Computed values

[r2SCAN+rVV10] C6H10BF4N3O2 (space group P21): electron mass (along a) = 9.4 m_e, electron mass (along b) = 31 m_e
[r2SCAN] Zr2ZnSi2 (space group C2/m): states at the Fermi level per eV per atom of its element (Zr 4d) = 0.48, states at the Fermi level per eV per atom of its element (Zn 3d) = 0.010, states at the Fermi level per eV per atom of its element (Si 3p) = 0.065
[r2SCAN+rVV10] BaZn2SnBi (space group P4/nmm): interband ε2 (0.5 eV) = 23, interband ε2 (0.75 eV) = 20, interband ε2 (1 eV) = 18, interband ε2 (1.25 eV) = 12, interband ε2 (1.5 eV) = 13, interband ε2 (2 eV) = 27
[r2SCAN+U+rVV10] TlBiMn2Cl8 (space group P-1): electron effective mass = 2.60 m_e
[r2SCAN] TaCo2Ru (space group P4/mmm): interband ε2 (0.5 eV) = 64, interband ε2 (0.75 eV) = 37, interband ε2 (1 eV) = 33, interband ε2 (1.25 eV) = 30, interband ε2 (1.5 eV) = 31, interband ε2 (2 eV) = 35
[r2SCAN] CePa8 (space group I4/mmm): mean Bader basin volume (Ce) = 21.6 Å³, mean Bader basin volume (Pa) = 25.7 Å³
[r2SCAN+U+rVV10] NaPbCu2Cl6 (space group P1): field gradient Vzz (Na) = 0.40 ×10²¹ V/m², field gradient's asymmetry (Na) = 0.99, quadrupole coupling size (Na) = 1.00 MHz, highest NQR line (Na) = 0.577 MHz, field gradient Vzz (Pb) = 5.74 ×10²¹ V/m², field gradient's asymmetry (Pb) = 0.67
[r2SCAN] Mn3V3Se8 (space group R-3m): site moments (V) = 2.12 μB
[r2SCAN] Sm2Ru2O7 (space group Fd-3m) (remark: 4f levels left out; 4f moments left out): gap slope with pressure = -3.1 meV/GPa, computed gap slope with log volume = 0.63 eV, computed least direct gap slope with log volume = 0.19 eV, log moment slope with log volume = 0.45, hydrostatic bulk modulus = 206 GPa
[r2SCAN+rVV10] LiBaBiSe3 (space group P21/m): distance to the next valence band = 0.19 eV
[HSE06] NiSi64 (space group P-43m): computed band gap with spin-orbit coupling = 0.99 eV
[r2SCAN] Y3RuAg (space group C2/m): mean Bader charge (Y) = 1.36 e, mean Bader charge (Ru) = -2.46 e, mean Bader charge (Ag) = -1.62 e
[HSE06] SrPtCl6 (space group R-3m): computed band gap = 2.79 eV
[r2SCAN] Ni3Pt4B2 (space group C2/m): states at the Fermi level = 0.51 per eV per atom
[r2SCAN] Au2Al2Bi (space group I4/mmm): electrons per atom (filled shells, Bi 6p) = 3.1, band centre from the Fermi level (filled shells, Bi 6p) = -3.01 eV
[r2SCAN] CaGaSn2 (space group I4/mmm): formation energy = -0.32 eV/atom